Computed values

Crystal, Symmetry, System, Theory, Average volume per atom [Å3/atom]
Fe3AlInSi3, P-1, -1% biaxial strain in the (001) plane, HSE06, 12.4